{"formula": "Cd5HgTe6", "sg": "C2, No. 5", "xc": "MACE-MPA-0 (machine-learned potential)", "polycrystalline shear modulus in the Voigt-Reuss-Hill approximation [GPa]": 12.22, "E_VRH [GPa]": 32.70, "Hill-averaged Poisson ratio": 0.338, "aggregate compressional wave velocity V_P [km/s]": 2.948, "v_t (polycrystal) [km/s]": 1.459, "θ_D^el [K]": 146.6}
{"formula": "PbMnBr4", "sg": "P2/m, No. 10", "xc": "HSE06+D3", "calculated band-gap energy [eV]": 3.8}
{"formula": "Bi3InS6", "sg": "Cmc2_1, No. 36", "xc": "N12", "calculated widest DOS gap near the Fermi level E_F [eV]": 1.642, "calculated highest occupied to lowest unoccupied eigenvalue gap [eV]": 1.642}
{"formula": "SrZn2As2", "case": "(100) slab, thickness t ≈ 8 Å (ordered-cell indices), P substitution at the outermost As sites", "xc": "r2SCAN", "electron affinity χ [eV]": 3.4}
{"formula": "Mg2RhBiO6", "sg": "R3, No. 146", "case": "neutral Bi_{i}, 40-atom supercell, referenced to the pure elements", "xc": "rev-vdW-DF2", "remark": "doubtful: it includes the strain energy of another functional's geometry", "E_form [eV]": 2.9}
{"formula": "Cu3AsS4", "sg": "I-42m, No. 121", "case": "Ni_{Cu} (site 1 of 2), 1 out of 15", "xc": "HSE06", "ΔE_sub [eV]": 0.8}
{"formula": "Ca2GaSi(010) surface", "sg": "Amm2, No. 38", "case": "slab thickness = 8.8 Å", "xc": "r²SCAN+D4", "remark": "doubtful: it includes the strain energy of another functional's geometry", "surface energy [J/m2]": 1.1}
{"formula": "PdNi2Zn3", "sg": "P4/mmm, No. 123", "xc": "HSE06", "electronic density of states near the Fermi level (within about 0.2 eV) [states/eV per atom]": 0.212}
{"formula": "SnGe3Si3", "sg": "R3m, No. 160", "xc": "PBEsol", "c33 [GPa]": 148.7, "c44 [GPa]": 40.59, "Hill-averaged Poisson ratio": 0.243, "empirical Vickers hardness estimate [GPa]": 6.573}
{"formula": "ordered In0.8Al0.2P0.8Sb0.2", "sg": "Imm2, No. 44", "xc": "r²SCAN+D4+SOC", "hole effective mass m_h* harmonically averaged over directions [m₀]": 0.172}
{"formula": "La2IrPt3Ga4", "sg": "C222, No. 21", "xc": "r²SCAN+SOC", "electronic density of states near the Fermi level (within about 0.4 eV) [states/eV per atom]": 0.519}
{"formula": "MnPbTeO6(11-20) surface", "sg": "P312, No. 149", "case": "slab thickness = 7.7 Å", "xc": "HLE16", "remark": "not the ground state", "electron affinity χ [eV]": 7.5}
{"formula": "Hg2Zn3CdS2Se4", "sg": "P1, No. 1", "xc": "HSE06", "bulk elastic modulus [GPa]": 59}
{"formula": "ScNi2Sb(11-20) surface", "sg": "P6_3/mmc, No. 194", "case": "slab thickness = 10.5 Å", "xc": "r2SCAN", "work function Φ [eV]": 4.3}
{"formula": "Cu2InAlS4", "sg": "I-42m", "case": "Pb substituting for Cu, 1 in 8", "xc": "r2SCAN", "ΔE_sub [eV]": 2.3}
{"formula": "NbW2S5Te", "case": "neutral V_{W} (next to 4 S and 2 Te) in a sheet, 27-atom supercell", "xc": "HSE06", "electronic density of states near the Fermi level (within about 0.4 eV) [states/eV per atom]": 0.271}
{"formula": "Co2AlGe", "sg": "Fm-3m, No. 225", "case": "Si_{Al}, 1 out of 8", "xc": "BLYP", "remark": "doubtful: it includes the strain energy of another functional's geometry", "ΔE_sub [eV]": 1.1}
{"formula": "TiCuB(001) surface", "sg": "Cmcm, No. 63", "case": "slab thickness = 7.5 Å", "xc": "MS1", "electronic density of states near the Fermi level (within about 0.2 eV) [states/eV per atom]": 0.488}
{"formula": "In5GaN6", "sg": "Cm, No. 8", "case": "neutral V_{N} (site 5 of 6), 36-atom supercell", "xc": "HSE06", "calculated widest DOS gap near the Fermi level E_F [eV]": 1.586, "calculated highest occupied to lowest unoccupied eigenvalue gap [eV]": 0.000}
{"formula": "NiAl5(110) surface", "sg": "P4/mmm, No. 123", "case": "slab thickness = 3.9 Å", "xc": "PBEsol", "remark": "doubtful", "electronic density of states near the Fermi level (within about 0.2 eV) [states/eV per atom]": 0.423}
{"formula": "alpha-Ti", "xc": "PBEsol", "remark": "doubtful: the average over energy may be far from the value at the Fermi level itself, and can even change the other way", "electronic density of states near the Fermi level (within about 0.4 eV) [states/eV per atom]": 1.294}
{"formula": "Co3Si", "sg": "P63/mmc", "case": "W substituting for Si, 1 in 6", "xc": "r²SCAN+rVV10", "ΔE_sub [eV]": 1.4}
{"formula": "Mg3VRh4", "sg": "P4/mmm", "case": "(110) surface, 8.6 Å film", "xc": "LDA", "remark": "doubtful: it includes the strain energy of another functional's geometry", "surface energy [J/m2]": 2.1}
{"formula": "Ti2NbAl9", "sg": "I4/mmm, No. 139", "case": "neutral Nb_{Ti}, 48-atom supercell", "xc": "PBEsol", "electronic density of states near the Fermi level (within about 0.4 eV) [states/eV per atom]": 0.338}